First-principles data

layered perovskite potassium tetrafluoronickelate; r2SCAN+U; elastic constant (C11): 113 GPa; elastic constant (C12): 26.3 GPa; elastic constant (C13): 29.2 GPa; elastic constant (C33): 98.6 GPa; elastic constant (C44): 17.6 GPa; elastic constant (C66): 27.2 GPa
intermetallic NiAuAl$_4$ in P4/mmm; r²SCAN; elastic constant (C11): 180 GPa; elastic constant (C12): 76.9 GPa; elastic constant (C13): 95.5 GPa; elastic constant (C33): 170 GPa; elastic constant (C44): 64.2 GPa; elastic constant (C66): 54.9 GPa
CsSi(P$_2$O$_7$)F in P2$_1$; r²SCAN; elastic constant (C11): 152 GPa; elastic constant (C12): 27.4 GPa; elastic constant (C13): 18.1 GPa; elastic constant (C22): 56.9 GPa; elastic constant (C23): 26.7 GPa; elastic constant (C33): 49.6 GPa
intermetallic CaIrZnSn in Cmc2$_1$; r²SCAN; elastic constant (C11): 148 GPa; elastic constant (C12): 43.2 GPa; elastic constant (C13): 80.0 GPa; elastic constant (C22): 92.7 GPa; elastic constant (C23): 39.2 GPa; elastic constant (C33): 89.6 GPa
intermetallic La$_2$Zn$_2$Ga in C2/m; r²SCAN; elastic constant (C11): 88.1 GPa; elastic constant (C12): 43.2 GPa; elastic constant (C13): 25.7 GPa; elastic constant (C22): 94.6 GPa; elastic constant (C23): 30.7 GPa; elastic constant (C33): 91.9 GPa
Ce6Mg23Ge in Fm-3m; r²SCAN; elastic constant (C11): 57.6 GPa; elastic constant (C12): 29.7 GPa; elastic constant (C44): 30.4 GPa
clinopyroxene CaZnGe2O6 in C2/c; r²SCAN; elastic constant (C11): 204 GPa; elastic constant (C12): 74.2 GPa; elastic constant (C13): 77.8 GPa; elastic constant (C22): 142 GPa; elastic constant (C23): 74.2 GPa; elastic constant (C33): 213 GPa
Sn$_4$OF$_6$ in P2$_1$2$_1$2$_1$; r²SCAN; elastic constant (C11): 26.1 GPa; elastic constant (C12): 10.7 GPa; elastic constant (C13): 7.5 GPa; elastic constant (C22): 21.4 GPa; elastic constant (C23): 4.0 GPa; elastic constant (C33): 27.6 GPa